{"compound": "tetragonal Ra3Tl2O6", "space_group": "I4/mmm", "method": "r2SCAN", "reflectance trough wavelength [nm]": 440, "dip reflectance [%]": 15}
{"compound": "hexagonal WSc6Te2", "space_group": "P-62m", "method": "r2SCAN", "reflectance trough wavelength [nm]": 520, "dip reflectance [%]": 44}
{"compound": "La3Pt6Zn2", "space_group": "Im-3m", "method": "r2SCAN", "reflectance trough wavelength [nm]": 430, "dip reflectance [%]": 43}
{"compound": "tetragonal Al4Ag3", "space_group": "I4mm", "method": "r2SCAN", "reflectance trough wavelength [nm]": 740, "dip reflectance [%]": 76}
{"compound": "tetragonal Ag2K3Cl6", "space_group": "I4/mmm", "method": "r2SCAN+rVV10", "reflectance trough wavelength [nm]": 440, "dip reflectance [%]": 3}
{"compound": "tetragonal Ir4Sc3Y", "space_group": "P4/mmm", "method": "r2SCAN", "reflectance trough wavelength [nm]": 420, "dip reflectance [%]": 30}
{"compound": "La2NiB10", "space_group": "Pbam", "method": "r2SCAN", "reflectance trough wavelength [nm]": 450, "dip reflectance [%]": 32}
{"compound": "monoclinic TaHfTe4", "space_group": "C2/m", "method": "r2SCAN+rVV10", "reflectance trough wavelength [nm]": 390, "dip reflectance [%]": 27}
{"compound": "tetragonal Zn3Au4Ba2Ge", "space_group": "P-4m2", "method": "r2SCAN", "reflectance trough wavelength [nm]": 540, "dip reflectance [%]": 65}
{"compound": "tetragonal InZr5Sb2", "space_group": "I4/mcm", "method": "r2SCAN", "reflectance trough wavelength [nm]": 430, "dip reflectance [%]": 38}
{"compound": "MgHfAu2", "space_group": "Fm-3m", "method": "r2SCAN", "reflectance trough wavelength [nm]": 440, "dip reflectance [%]": 30}
{"compound": "tetragonal CoYSiN", "space_group": "P4/nmm", "method": "r2SCAN", "reflectance trough wavelength [nm]": 630, "dip reflectance [%]": 29}
{"compound": "Tb4RhIn", "space_group": "F-43m", "method": "r2SCAN", "reflectance trough wavelength [nm]": 650, "dip reflectance [%]": 45}
{"compound": "monoclinic La4SrTe5", "space_group": "C2/m", "method": "r2SCAN+rVV10", "reflectance trough wavelength [nm]": 500, "dip reflectance [%]": 11}
{"compound": "cubic InNi2Mg3", "space_group": "Fd-3m", "method": "r2SCAN", "reflectance trough wavelength [nm]": 480, "dip reflectance [%]": 57}
{"compound": "monoclinic TiZr2Sc3N6", "space_group": "C2/m", "method": "r2SCAN", "reflectance trough wavelength [nm]": 520, "dip reflectance [%]": 6}
{"compound": "tetragonal Mn2TiB2", "space_group": "I4/mmm", "method": "r2SCAN", "reflectance trough wavelength [nm]": 660, "dip reflectance [%]": 54}
{"compound": "tetragonal Rh2CaBaN2", "space_group": "P-4m2", "method": "r2SCAN", "reflectance trough wavelength [nm]": 530, "dip reflectance [%]": 35}
{"compound": "rhombohedral Ag2PtCa4", "space_group": "R-3m", "method": "r2SCAN", "reflectance trough wavelength [nm]": 440, "dip reflectance [%]": 42}
{"compound": "hexagonal Ga3Ir2RuZr3", "space_group": "P-62m", "method": "r2SCAN", "reflectance trough wavelength [nm]": 700, "dip reflectance [%]": 39}
{"compound": "rhombohedral Al3IrCa2", "space_group": "R-3m", "method": "r2SCAN", "reflectance trough wavelength [nm]": 410, "dip reflectance [%]": 44}
{"compound": "tetragonal BiZr2Sc2As", "space_group": "I4mm", "method": "r2SCAN", "reflectance trough wavelength [nm]": 440, "dip reflectance [%]": 38}
{"compound": "Tb2Ru3Si5", "space_group": "Ibam", "method": "r2SCAN", "reflectance trough wavelength [nm]": 410, "dip reflectance [%]": 40}
{"compound": "rhombohedral SnInIrSr", "space_group": "R3m", "method": "r2SCAN", "reflectance trough wavelength [nm]": 420, "dip reflectance [%]": 30}